[rev-vdW-DF2] CH2C(O)CHCC(C)CC adsorbed on Ru(10-11): sum of net atomic Bader charges over the adsorbate = -2.04 e, work function shift on adsorption at 1 adsorbate per 0.93 nm² = -0.40 eV, highest-frequency harmonic mode of the adsorbate = 3072 cm⁻¹
[ωB97X-D3(BJ)] gaseous HfH3Cl⁺, doublet, rearranged, cation of: chlorotrihydridohafnium: most positive spin population of an individual hydrogen atom from Hirshfeld analysis = 0.02, Hirshfeld Nα − Nβ for the Cl atom = 0.01
[scalar-relativistic r²SCAN] an isolated pair of neutral Ca and Y atoms, lowest electronic state found, the interaction energy over the bare nuclei's repulsion (remark: not checked against measurements): screening function at an interatomic distance of 1.2 Å = 0.00666, screening function at an interatomic distance of 1.3 Å = 0.00494, screening function at an interatomic distance of 1.4 Å = 0.00366, screening function at an interatomic distance of 1.5 Å = 0.00270, screening function at an interatomic distance of 1.6 Å = 0.00197, screening function at an interatomic distance of 1.8 Å = 0.00103
[rev-vdW-DF2] the reaction cyclo[C(O)CCHCH2CCHCHCH2]* + O* → cyclo[C(O)CCHCHCCHCHCH2]* + OH* on Rh(211): r(C···H) of the scissile bond in the transition structure = 1.36 Å, H-O separation at the saddle point for the nascent bond = 1.25 Å, transition-state imaginary-mode wavenumber with immobile slab atoms, sign dropped = 1517 cm⁻¹, net adsorbate charge at the transition state from Bader analysis = -1.43 e, E_ZPE(TS) − E_ZPE(IS) = -0.20 eV
[r2SCAN meta-GGA] diffusion of the N vacancy along the (0001) twin boundary in WC-type TaN (remark: not checked against measurements): migration barrier Em, [11-20] direction = 4.20 eV, migration barrier Em, [-1100] direction = 4.20 eV, migration barrier along the easiest direction, referenced to bulk = -0.11 eV, migration barrier in the easiest direction minus the bulk's, plus the segregation energy = -1.88 eV
[RPBE//rev-vdW-DF2] scission of SiF3* into SiF2* and F* on the (011) face of PtSi terminated by Si (axes b < a < c) (remark: not checked against measurements): reaction energy relative to isolated adsorbed species, without coadsorbate interactions = -0.01 eV
[r²SCAN+rVV10] tetramethylethylenediamine adsorbed on α-cristobalite SiO2(101) with 4.9 single silanols per nm², coverage 0.61 per nm², intact (remark: this method missed its lab check): electronic adsorption energy ΔE_ads, exothermic negative = -1.41 eV
[detailed balance with unit sticking on rev-vdW-DF2] AlH2(CH2CHCH2)(ads) on RhAl(110) with Al/Rh termination (remark: this method missed its lab check on binding energies): log10 of the desorption rate constant in s⁻¹ at 200 °C = -17.2, log10 of the desorption rate constant in s⁻¹ at 300 °C = -11.4, log10 of the desorption rate constant in s⁻¹ at 400 °C = -7.3
[ωB97M-V/SMD//B3LYP-D4 with no outer waters] [Sb(C2H6O7P2)(OH)(H2O)] dissolved in water, seesaw, singlet, ligand bound by 2 phosphoryl O, protonated at alcohol O and phosphoryl O ×2; ligand, in any protonation state: 1-hydroxyethane-1,1-diphosphonate: ε_HOMO = -9.852 eV, lowest unoccupied MO energy (orbital may be spatially diffuse) = 0.525 eV, ΔE_solv (continuum model) = -266.8 kJ/mol, dipole magnitude = 24.74 D
[r²SCAN + T-matrix and Boltzmann transport] β-N4Si3, gallium atom occupying a silicon lattice site, charge -1, no free-carrier scattering, averaged over directions (remark: this method missed its lab check on dopants that give free carriers; the defect's scattering is probably a little low; this method makes the pure crystal's conductivity far too high; a defect's relative effect may be much too large): defect concentration for a 10% reduction in lattice thermal conductivity at room temperature = 5e+18 per cm³, defect concentration for a 50% reduction in lattice thermal conductivity at room temperature = 7.8e+19 per cm³
[HSE06 hybrid DFT] monoclinic O2Zr, threefold O site: smallest eigenvalue of the on-site force-constant matrix of O = 5.0 eV/Å², on-site IFC of O (intermediate axis) = 13.0 eV/Å², maximum principal value of the onsite force-constant tensor Φii of the oxygen atom = 23.8 eV/Å²
[scalar-relativistic LDA] Be + Kr system (two neutral atoms in free space), lowest electronic state found, relative to the separate atoms (remark: not checked against measurements): E_int at R = 0.1 Å = 10002.9 eV, E_int at R = 0.125 Å = 6926.1 eV, E_int at R = 0.15 Å = 5006.0 eV, E_int at R = 0.2 Å = 2870.1 eV, E_int at R = 0.25 Å = 1821.3 eV, E_int at R = 0.3 Å = 1249.1 eV
[ωB97M-V/SMD//B3LYP-D4] the second transition state in the aqueous cleavage of the Si-Si bond of SiH2(SiH3)-SiH3 (a cluster model of silicon) by NH3, 3 further explicit waters, etchant at 1 mol/L, direct path with no adduct; at this point: 2 H transfers: partial charge on the central Si from IAO population analysis = 0.73 e, IAO partial charge of the leaving silicon atom = 0.01 e
[r²SCAN+rVV10] tetragonal (P42/nmc) Hf0.5Zr0.5O2 with La on 12.5% of the cation sites and compensating vacancies on 3.12% of the O sites, clamped to the polar phase's (001) plane at -2% biaxial strain, in its own lowest orientation, one quasi-random Hf14Zr14La4O62 cell (remark: the tetragonal cell is distorted, and is tetragonal only on average): average Born effective charge of La = 4.24 e, average Born effective charge of Hf = 5.23 e, average Born effective charge of Zr = 5.39 e, average Born effective charge of O = -2.67 e
[ωB97M-V//ωB97X-D3(BJ)] the gas-phase dissociative electron attachment e⁻ + GeMe3(NHMe) → GeMe3⁻ + NHMe (remark: not checked against measurements): thermodynamic threshold (T = 0 K) = 2.26 eV
[HSE06 hybrid DFT] tetragonal O3PbTi, chlorine atom occupying an oxygen lattice site, on the 1b site with 1 Ti neighbours at a mean 1.76 Å (remark: this method missed its lab check on levels): emission linewidth at room temperature for hole capture by the 0 charge state = 0.67 eV
[transition-state theory on rev-vdW-DF2//r²SCAN+rVV10] a-TiO2 (4.1 OH/nm²), tetrakis(dimethylamido)hafnium adsorbed on a full inhibitor layer of (dimethylamino)trimethylsilane (bound by SiMe3(NMe2) + H* → SiC3H9* + C2H7N; 3.4 per nm²), less one molecule per cell,, 1.46 nm² cell (remark: not checked against measurements; one patch of a glass that a learned potential made; with estimated vibrations): Arrhenius E_des for intact molecular desorption at 250 °C = 0.69 eV, log10 of the rate constant for non-dissociative desorption in s⁻¹ at 150 °C = 10.8, log10 of the rate constant for non-dissociative desorption in s⁻¹ at 250 °C = 12.4
[r2SCAN meta-GGA] amorphous Ga2O3, O atom (bonded to 4 Ga; 3.06 Å from the defect) at an O vacancy (charge 0; the missing O was bonded to 3 Ga; nearest metals Ga at 1.3 Å, Ga at 1.8 Å, Ga at 1.9 Å, Ga at 3.2 Å and Ga at 3.4 Å) (remark: such values missed their lab check; a learned potential made the glass; includes a lasting rearrangement of the glass): ¹⁷O C_Q = 3.25 MHz, asymmetry parameter η of the electric field gradient tensor = 0.26
[B2GP-PLYP-D3(BJ)//ωB97X-D3(BJ)] electron-induced loss of a singly charged chlorine cation from gas-phase CF2ClI leaving neutral CF2I and 2 free electrons (remark: this method's mean absolute error is over its lab check's limit): thermodynamic threshold (T = 0 K) = 16.15 eV
[HSE06 ΔSCF] a-Al2O3/a-InGaZnO4 stack, O atom (bonded to 3 Al at 1.79 to 1.81 Å; 2.8 Å from the defect's centre; 1.5 Å into the amorphous Al2O3 from the interface) at an O vacancy with added N (charge -1; 0.1 Å into the amorphous InGaZnO4 from the interface) in a stack (remark: atoms' shifts narrowly missed their lab check; one small model of the interface; includes a wider rearrangement of the stack; the band offset between the layers probably has the wrong sign): core-level shift (CLS) of O 1s from its mean binding energy inside the pristine (defect-free) amorphous InGaZnO4 = 0.79 eV
[r2SCAN meta-GGA] non-crystalline In–Ga–Zn oxide with [In]:[Ga]:[Zn] = 2:1:1, O atom (bonded to 3 In and 1 Ga; 3.09 Å from the defect) at interstitial H (charge +1; as a hydroxyl; nearest metals In at 2.6 Å, In at 2.7 Å, In at 2.7 Å, Zn at 2.8 Å and Ga at 3.2 Å) (remark: such values missed their lab check; a learned potential made the glass): ¹⁷O C_Q = 3.53 MHz, asymmetry parameter η of the electric field gradient tensor = 0.17
[r²SCAN+rVV10] organosilicate glass (SiCOH) with two methyl groups to three Si (modelled as Si27C18O45H54), reaction Si-CH3 + H2S → Si-SH + CH4 of one molecule with one Si-CH3 bond, at one 1.83 Å bond picked for a low transition state, with the attacked Si bonded to 3 O and 1 C, and the leaving C to 3 H and 1 Si at angles of 111°, 111° and 111° to the bond, before the molecule comes (remark: the glass is a bond-switching model): Bader effective charge of the Si being attacked = 3.15 e, Bader charge on the leaving C atom = -0.69 e
[binary-encounter-Bethe (BEB) theory on Hartree-Fock orbitals with an ωB97M-V threshold] gaseous In(O2CH), name: (formato)indium (remark: not checked against measurements): electron-impact ionisation rate coefficient for Maxwellian electrons at kT = 2 eV = 2.5e-16 m³/s, electron-impact ionisation rate coefficient for Maxwellian electrons at kT = 3 eV = 1.8e-15 m³/s, electron-impact ionisation rate coefficient for Maxwellian electrons at kT = 5 eV = 1.1e-14 m³/s, electron-impact ionisation rate coefficient for Maxwellian electrons at kT = 10 eV = 5.3e-14 m³/s
[ωB97M-V//ωB97X-D3(BJ)] gaseous GeMe(OMe), name: methoxo(methyl)germanium: spin multiplicity of the ground state = 1